Task: estimate the DFT-r2SCAN result for rhombohedral Tm$_6$UO$_{12}$ in R$\bar{3}$, rhombohedral (at 300 K).
Answer: median free path (heat carriers) 69 nm, median speed (heat carriers) 2.6 km/s and median lifetime (heat carriers) 20 ps

Q: What does r2SCAN+rVV10 give for B1 PbTe (at 300 K)?
A: The median free path (heat carriers) is 4.8 nm, the median speed (heat carriers) is 1.5 km/s and the median lifetime (heat carriers) is 3.0 ps.

Q: What does DFT-r2SCAN give for trigonal La$_3$Ga$_3$Al$_2$SnO$_{14}$ in P321, trigonal (at 300 K)?
A: The median free path (heat carriers) is 1.5 nm, the median speed (heat carriers) is 1.8 km/s and the median lifetime (heat carriers) is 1.0 ps.

Q: What does DFT-r2SCAN give for hexagonal GdInO$_3$ (at 300 K)?
A: The median free path (heat carriers) is 150 nm, the median speed (heat carriers) is 2.8 km/s and the median lifetime (heat carriers) is 34 ps.

Q: What does r2SCAN+rVV10 give for orthorhombic BaGdCuTe$_3$ in Cmcm, orthorhombic (at 300 K)?
A: The median free path (heat carriers) is 18 nm, the median speed (heat carriers) is 1.5 km/s and the median lifetime (heat carriers) is 11 ps.

Q: What does r2SCAN+U give for rhombohedral MgMnTi$_2$O$_6$ in R3, rhombohedral (at 600 K)?
A: The median free path (heat carriers) is 22 nm, the median speed (heat carriers) is 4.3 km/s and the median lifetime (heat carriers) is 4.1 ps.

Task: estimate the DFT-r2SCAN result for hexagonal Ti$_5$Ge$_3$ in P6$_3$/mcm, hexagonal (at 600 K).
Answer: median free path (heat carriers) 20 nm, median speed (heat carriers) 3.0 km/s and median lifetime (heat carriers) 6.8 ps

Task: estimate the r2SCAN+rVV10 result for monoclinic InSbS in C2/m, monoclinic (at 300 K).
Answer: median free path (heat carriers) 39 nm, median speed (heat carriers) 1.5 km/s and median lifetime (heat carriers) 25 ps

Q: What does r2SCAN+U give for rhombohedral GaVF$_6$ in R$\bar{3}$, rhombohedral (at 300 K)?
A: The median free path (heat carriers) is 21 nm, the median speed (heat carriers) is 3.4 km/s and the median lifetime (heat carriers) is 6.1 ps.

Q: What does r2SCAN+U+rVV10 give for rhombohedral MgNi$_3$F$_8$ in R$\bar{3}$m, rhombohedral (at 600 K)?
A: The median free path (heat carriers) is 8.9 nm, the median speed (heat carriers) is 3.1 km/s and the median lifetime (heat carriers) is 2.7 ps.

Q: What does DFT-r2SCAN give for tetragonal Zn$_2$SnGeN$_4$ in I$\bar{4}$, tetragonal (at 600 K)?
A: The median free path (heat carriers) is 110 nm, the median speed (heat carriers) is 3.7 km/s and the median lifetime (heat carriers) is 27 ps.

Task: estimate the DFT-r2SCAN result for trigonal BiScTeO$_6$ in P$\bar{3}$1c, trigonal (at 300 K).
Answer: median free path (heat carriers) 15 nm, median speed (heat carriers) 2.3 km/s and median lifetime (heat carriers) 6.9 ps

Task: estimate the DFT-r2SCAN result for LiMgAlF6 in P321 (at 600 K).
Answer: median free path (heat carriers) 10 nm, median speed (heat carriers) 3.6 km/s and median lifetime (heat carriers) 2.4 ps

Task: estimate the DFT-r2SCAN result for cubic Pd$_2$Sc$_2$O$_7$ in Fd$\bar{3}$m, cubic (at 300 K).
Answer: median free path (heat carriers) 130 nm, median speed (heat carriers) 4.4 km/s and median lifetime (heat carriers) 21 ps

Task: estimate the r2SCAN+U result for monoclinic Sr$_2$MnUO$_6$ in P2$_1$/c, monoclinic (at 300 K).
Answer: median free path (heat carriers) 29 nm, median speed (heat carriers) 2.6 km/s and median lifetime (heat carriers) 8.7 ps

Q: What does DFT-r2SCAN give for orthorhombic SrSi$_6$N$_8$ in Imm2, orthorhombic (at 300 K)?
A: The median free path (heat carriers) is 23 nm, the median speed (heat carriers) is 4.0 km/s and the median lifetime (heat carriers) is 5.6 ps.